Computed values

Substitutional S on the Se site in hexagonal Hf<sub>4</sub>SnC<sub>2</sub>Se (No. 187) (substituted fraction x = 1/4) was studied in MS0 (remark: doubtful: it includes the strain energy of another functional's geometry), where its ΔE<sub>sub</sub> equals -0.67 eV. Substitutional Si on the As site (next to 1 Al and 3 Ga) in tetragonal ordered Ga<sub>0.625</sub>Al<sub>0.375</sub>As (No. 115) (substituted fraction x = 1/32) was studied in GGA-PBEsol, where its calculated largest eigenvalue gap in the neighborhood of the Fermi level equals 0.829 eV and its calculated energy separation between the highest filled and lowest empty states equals 0.000 eV. Neutral antisite Ag on the Mo sublattice (site 3 of 3) in monoclinic Mo<sub>5</sub>Ag (No. 12) (36-atom host supercell) was studied in r²SCAN, where its DOS near E<sub>F</sub> (about ±0.4 eV) equals 0.621 states/eV per atom. Neutral antisite Ga on the Mn sublattice in orthorhombic MnCo<sub>4</sub>Ga<sub>3</sub> (No. 47) (32-site supercell, all Δμ = 0 relative to the elemental phases) was studied in optPBE-vdW (remark: doubtful: it includes the strain energy of another functional's geometry), where its formation enthalpy equals -0.39 eV. Within GGA-PBEsol, a neutral missing Al atom (site 4 of 5) in tetragonal Ca<sub>2</sub>AgAl<sub>7</sub> (No. 99) (40-atom host supercell) is found to have a DOS near E<sub>F</sub> (about ±0.4 eV) of 0.314 states/eV per atom. The (11-20) surface of Na2Li2SrP2 (R-3m) (11.1 Å film) was studied in HSE, where its E<sub>surf</sub> equals 0.71 J/m^2. Within HSE03, neutral antisite W on the Ti sublattice in monoclinic HfWTi<sub>2</sub>O<sub>8</sub> (No. 12) (36-atom host supercell) is found to have a total spin moment m<sub>s</sub> of the cell of 8 μB and a largest single-site spin moment (m<sub>max</sub>) of 0.929 μB. orthorhombic Ba<sub>2</sub>TiRuO<sub>6</sub> (No. 65) was studied in r²SCAN, where its DOS near E<sub>F</sub> (about ±0.4 eV) equals 0.170 states/eV per atom, its spin polarization near E<sub>F</sub> equals -51.42 % and its largest single-site spin moment (m<sub>max</sub>) equals 1.108 μB. Within GGA-PBEsol, a neutral Se vacancy (next to 6 Zr) in ZrTiCSe (P-6m2) (32-atom cell, from the pure elements) is found to have a formation enthalpy of 3.60 eV. Within rev-vdW-DF2, a 2D slab of monoclinic ordered Hf<sub>0.5</sub>Zr<sub>0.5</sub>S<sub>1.75</sub>Se<sub>0.25</sub> (No. 8) (2 layers thick) is found to have a calculated smallest direct gap of 0.830 eV. Within TM, monoclinic ordered Zr<sub>0.2</sub>Ti<sub>0.8</sub> (No. 12) is found to have a DOS near E<sub>F</sub> (about ±0.4 eV) of 1.548 states/eV per atom. Within DD-PBE0, La2SnO5 (Pbam) is found to have a calculated largest eigenvalue gap in the neighborhood of the Fermi level of 4.143 eV and a calculated energy separation between the highest filled and lowest empty states of 4.143 eV. Within GGA-PBEsol, monoclinic ordered CsCu<sub>3</sub>STe<sub>0.5</sub>Se<sub>0.5</sub> (No. 8) is found to have an enthalpy of formation of -0.40 eV/atom. Substitutional Sn on the Cr site (site 2 of 2) in rhombohedral RhCr<sub>3</sub>S<sub>6</sub> (No. 148) (substituted fraction x = 1/9) was studied in r²SCAN (remark: doubtful: it includes the strain energy of another functional's geometry), where its ΔE<sub>sub</sub> equals 1.99 eV. A neutral Si vacancy in PtSiSb (Pbca) (24-atom cell) was studied in HSE, where its calculated energy separation between the highest filled and lowest empty states equals 0.000 eV. La5Sn2Ge (Pbam) was studied in PET-OMat-S (machine-learned potential), where its enthalpy of formation equals -0.72 eV/atom.